compound & space group & functional & remark & result \\
\hline
LaPtAs & I41md, tetragonal & SevenNet-0 (machine-learned potential) & - & C44 18.75 GPa; Voigt-Reuss-Hill Poisson ratio ν_VRH 0.407; polycrystalline longitudinal elastic wave velocity vl 3.704 km/s; polycrystalline transverse sound velocity 1.469 km/s; θD from elastic constants 174.2 K \\
LaMn2AlGaC & P4mm, tetragonal & r²SCAN & doubtful & C44 87.27 GPa; Voigt-Reuss-Hill Poisson ratio ν_VRH 0.218; polycrystalline longitudinal elastic wave velocity vl 5.841 km/s; polycrystalline transverse sound velocity 3.508 km/s; θD from elastic constants 456.2 K \\
PbSi6C & P-42m, tetragonal & MACE-MPA-0 (machine-learned potential) & doubtful: it relaxed to a cell whose proportions differ from the given one's by over 8% & C44 24.28 GPa; Voigt-Reuss-Hill Poisson ratio ν_VRH 0.379; polycrystalline longitudinal elastic wave velocity vl 4.979 km/s; polycrystalline transverse sound velocity 2.200 km/s; θD from elastic constants 276.5 K \\
Ti3TaMoAl & I4/mmm, tetragonal & EAM (force field) & doubtful: it relaxed to a cell whose proportions differ from the given one's by over 8% & C44 74.69 GPa; Voigt-Reuss-Hill Poisson ratio ν_VRH 0.334; polycrystalline longitudinal elastic wave velocity vl 5.100 km/s; polycrystalline transverse sound velocity 2.546 km/s; θD from elastic constants 328.6 K \\
TiCrIr6 & P4/mmm, tetragonal & PET-OMat-S (machine-learned potential) & - & C44 246.0 GPa; Voigt-Reuss-Hill Poisson ratio ν_VRH 0.230; polycrystalline longitudinal elastic wave velocity vl 5.485 km/s; polycrystalline transverse sound velocity 3.247 km/s; θD from elastic constants 442.0 K \\
WTaRu6 & P-6m2 & PET-MAD-S 1.6 (machine-learned potential) & - & C44 95.83 GPa; Voigt-Reuss-Hill Poisson ratio ν_VRH 0.327; polycrystalline longitudinal elastic wave velocity vl 5.173 km/s; polycrystalline transverse sound velocity 2.624 km/s; θD from elastic constants 361.3 K \\
BeAg2SiO4 & I-4, tetragonal & MACE-MPA-0 (machine-learned potential) & - & C44 41.11 GPa; Voigt-Reuss-Hill Poisson ratio ν_VRH 0.353; polycrystalline longitudinal elastic wave velocity vl 5.411 km/s; polycrystalline transverse sound velocity 2.579 km/s; θD from elastic constants 382.6 K \\
YHfIr2Al & I-4m2, tetragonal & MACE-MPA-0 (machine-learned potential) & - & C44 23.86 GPa; Voigt-Reuss-Hill Poisson ratio ν_VRH 0.398; polycrystalline longitudinal elastic wave velocity vl 3.881 km/s; polycrystalline transverse sound velocity 1.595 km/s; θD from elastic constants 198.6 K \\
Sc2YAlO6 & R-3, rhombohedral & PET-OMAD-S (machine-learned potential) & - & C44 62.84 GPa; Voigt-Reuss-Hill Poisson ratio ν_VRH 0.267; polycrystalline longitudinal elastic wave velocity vl 7.849 km/s; polycrystalline transverse sound velocity 4.423 km/s; θD from elastic constants 646.0 K \\
Cs4PI & R-3m, rhombohedral & GGA-PBEsol & - & C44 3.88 GPa; Voigt-Reuss-Hill Poisson ratio ν_VRH 0.317; polycrystalline longitudinal elastic wave velocity vl 1.915 km/s; polycrystalline transverse sound velocity 0.992 km/s; θD from elastic constants 87.65 K \\
Hf2TiSiC4 & P3m1 & MACE-MPA-0+D3(BJ) (machine-learned potential) & doubtful: it relaxed to a cell whose proportions differ from the given one's by over 8% & C44 45.73 GPa; Voigt-Reuss-Hill Poisson ratio ν_VRH 0.433; polycrystalline longitudinal elastic wave velocity vl 4.925 km/s; polycrystalline transverse sound velocity 1.692 km/s; θD from elastic constants 241.7 K \\
NbNi & P4/mmm & PET-OMat-S (machine-learned potential) & - & C44 100.5 GPa; Voigt-Reuss-Hill Poisson ratio ν_VRH 0.366; polycrystalline longitudinal elastic wave velocity vl 5.320 km/s; polycrystalline transverse sound velocity 2.444 km/s; θD from elastic constants 337.3 K \\
Sr3Ga3Ge2SbO14 & P321, trigonal & SevenNet-l3i5 (machine-learned potential) & - & C44 44.75 GPa; Voigt-Reuss-Hill Poisson ratio ν_VRH 0.310; polycrystalline longitudinal elastic wave velocity vl 5.458 km/s; polycrystalline transverse sound velocity 2.864 km/s; θD from elastic constants 395.0 K \\
IrCu & Pm-3m & GGA-PBEsol & - & C44 160.0 GPa; Voigt-Reuss-Hill Poisson ratio ν_VRH 0.397 \\
TiZrSn2Bi2 & P4mm & PET-MAD-S 1.6 (machine-learned potential) & - & C44 38.67 GPa; Voigt-Reuss-Hill Poisson ratio ν_VRH 0.272; polycrystalline longitudinal elastic wave velocity vl 3.950 km/s; polycrystalline transverse sound velocity 2.211 km/s; θD from elastic constants 254.1 K \\
LaCuZnGa2 & I-4m2, tetragonal & PET-OMat-S (machine-learned potential) & - & C44 43.34 GPa; Voigt-Reuss-Hill Poisson ratio ν_VRH 0.276; polycrystalline longitudinal elastic wave velocity vl 4.283 km/s; polycrystalline transverse sound velocity 2.383 km/s; θD from elastic constants 294.5 K \\